Computed values

Q: What does LAK on r2SCAN+rVV10 geometries give for 2H-MoS2 (P63/mmc) with O on 1% of the S sites (3.7×10²⁰ cm⁻³) (bulk layered crystal, periodic array of neutral dopants, at the undoped r2SCAN+rVV10 lattice, no spin-orbit coupling) (remark: the same calculation in HSE06 missed its lab check)?
A: The computed ΔEg on doping (host-like band edges) is 0.002 eV.

Task: estimate the TASK on r2SCAN geometries result for GaSb:Zn (F-43m, N_Zn = 2.7×10²⁰ cm⁻³, 1.56% of Ga sites) (periodic array of neutral dopants, at the undoped r2SCAN+rVV10 lattice, no spin-orbit coupling) (remark: the same calculation in HSE06 missed its lab check).
Answer: computed ΔEg on doping (host-like band edges) -0.019 eV

Task: estimate the HSE06 on r2SCAN geometries result for 1.4×10²¹ cm⁻³ Mg-doped InAlP2 (P-4m2 host, In-site dopant fraction 12.5%) (ordered alloy, periodic array of neutral dopants, at the undoped r2SCAN lattice, no spin-orbit coupling) (remark: this method missed its lab check).
Answer: computed ΔEg on doping (host-like band edges) 0.011 eV

Task: estimate the r²SCAN result for SiGe (F-43m) with O on 1.56% of the Ge sites (3.7×10²⁰ cm⁻³) (ordered alloy, periodic array of neutral dopants, at the undoped r2SCAN lattice, site symmetry mm2, no spin-orbit coupling) (remark: not checked against measurements; other states lie between the host-like edges).
Answer: computed ΔEg on doping (host-like band edges) 0.026 eV

Q: What does HSE06 on r2SCAN geometries give for MgZnO2 (Pmc21) with Mo on 6.25% of the Mg sites (1.3×10²¹ cm⁻³) (ordered alloy, periodic array of neutral dopants, at the undoped r2SCAN lattice, site symmetry 1, no spin-orbit coupling) (remark: this method missed its lab check; another form is close in energy, and other methods may prefer it)?
A: The computed ΔEg on doping (host-like band edges) is -0.127 eV.

Task: estimate the TASK on r2SCAN geometries result for 3C-SiC (F-43m) with O on 3.12% of the Si sites (1.5×10²¹ cm⁻³) (periodic array of neutral dopants, at the undoped r2SCAN lattice, site symmetry mm2, no spin-orbit coupling) (remark: not checked against measurements; other states lie between the host-like edges).
Answer: computed ΔEg on doping (host-like band edges) 0.193 eV

Task: estimate the TASK on r2SCAN+rVV10 geometries result for 2H-WS2 (P63/mmc) with Cl on 1.56% of the S sites (5.7×10²⁰ cm⁻³) (bulk layered crystal, periodic array of neutral dopants, at the undoped r2SCAN+rVV10 lattice, site symmetry m, no spin-orbit coupling) (remark: not checked against measurements; another form is close in energy, and other methods may prefer it; other states lie between the host-like edges).
Answer: computed ΔEg on doping (host-like band edges) -0.031 eV

Task: estimate the LAK on r2SCAN geometries result for rutile GeO2 (P42/mnm) with Cl on 3.12% of the O sites (2.2×10²¹ cm⁻³) (periodic array of neutral dopants, at the undoped r2SCAN lattice, no spin-orbit coupling) (remark: the same calculation in HSE06 missed its lab check).
Answer: computed ΔEg on doping (host-like band edges) -0.014 eV

Q: What does LAK on r2SCAN geometries give for rutile GeO2 (P42/mnm) with Sn on 4.17% of the Ge sites (1.5×10²¹ cm⁻³) (periodic array of neutral dopants, at the undoped r2SCAN lattice, no spin-orbit coupling) (remark: the same calculation in HSE06 missed its lab check)?
A: The computed ΔEg on doping (host-like band edges) is 0.105 eV.

Task: estimate the LAK on r2SCAN geometries result for InAlP2 (space group P-4m2) in which Ge replaces 3.12% of the Al atoms (3.4×10²⁰ cm⁻³) (ordered alloy, periodic array of neutral dopants, at the undoped r2SCAN lattice, no spin-orbit coupling) (remark: not checked against measurements; other states lie between the host-like edges).
Answer: computed ΔEg on doping (host-like band edges) -0.004 eV

Q: What does r²SCAN give for 1.4×10²¹ cm⁻³ Si-doped GaAlAs2 (P-4m2 host, Ga-site dopant fraction 12.5%) (ordered alloy, periodic array of neutral dopants, at the undoped r2SCAN lattice, no spin-orbit coupling) (remark: the same calculation in HSE06 missed its lab check)?
A: The computed ΔEg on doping (host-like band edges) is -0.097 eV.

Task: estimate the r²SCAN result for hafnium-doped anatase TiO2 (I41/amd), 3.12% Ti-site substitution, 9.1×10²⁰ cm⁻³ (periodic array of neutral dopants, at the undoped r2SCAN lattice, no spin-orbit coupling) (remark: the same calculation in HSE06 missed its lab check).
Answer: computed ΔEg on doping (host-like band edges) 0.032 eV

Q: What does TASK on r2SCAN geometries give for ZnO (P63mc) with H on 1.39% of the O sites (5.9×10²⁰ cm⁻³) (periodic array of neutral dopants, at the undoped r2SCAN lattice, no spin-orbit coupling) (remark: the same calculation in HSE06 missed its lab check)?
A: The computed ΔEg on doping (host-like band edges) is 0.082 eV.

Task: estimate the LAK on r2SCAN geometries result for wz-CdSe (P6_3mc) with 1.39% Br substitution on the Se sublattice, 2.4×10²⁰ cm⁻³ (periodic array of neutral dopants, at the undoped r2SCAN+rVV10 lattice, no spin-orbit coupling) (remark: the same calculation in HSE06 missed its lab check).
Answer: computed ΔEg on doping (host-like band edges) -0.007 eV

Q: What does HSE06 on r2SCAN geometries give for BAs (F-43m) at 6.25% C occupancy of the B site (2.3×10²¹ C atoms per cm³) (periodic array of neutral dopants, at the undoped r2SCAN lattice, no spin-orbit coupling) (remark: this method missed its lab check)?
A: The computed ΔEg on doping (host-like band edges) is -0.134 eV.

Task: estimate the LAK on r2SCAN geometries result for AlN:O (P63mc, [O] = 3.0×10²¹ cm⁻³, 6.25% of N sites) (periodic array of neutral dopants, at the undoped r2SCAN lattice, no spin-orbit coupling) (remark: the same calculation in HSE06 missed its lab check).
Answer: computed ΔEg on doping (host-like band edges) -0.634 eV